Computed values

r2SCAN+rVV10 predicts that a surface Ru atom (bonded to 9 Ru, and to C of the adsorbate; 0.2 Å above the adsorbate-free surface's top heavy atom; one of 2 alike) beside the adsorbed product of the step W(CO)6 → W(CO)5* + CO* on bare Ru(0001) slab (surface coverage 0.99 nm⁻²) (remark: the product may have lower forms) has a shortest Ru-Ru bond distance of 2.70 Å, a longest Ru–Ru bond length of 2.76 Å and a Ru–C(ads) bond length of 2.05 Å.